orthorhombic ThTe2 (thorium ditelluride) (Pnma, No. 62) by r2SCAN+rVV10 -> density 8.52 g/cm³, energy above competing phases -43 meV/atom, cohesive energy 5.17 eV/atom
trigonal K2AgHgAsSe (P-3m1, No. 164) by r2SCAN+rVV10 -> density 5.41 g/cm³, energy above competing phases 43 meV/atom, cohesive energy 2.55 eV/atom, states at Fermi level 0.02 per eV per atom
hexagonal VMo3N4 (P6_3mc, No. 186) by GGA-PBEsol -> density 8.65 g/cm³, energy above competing phases 52 meV/atom, states at Fermi level 0.51 per eV per atom
Y2AgCuO4 (R-3m) by r²SCAN -> density 5.39 g/cm³, energy above competing phases 76 meV/atom, cohesive energy 5.83 eV/atom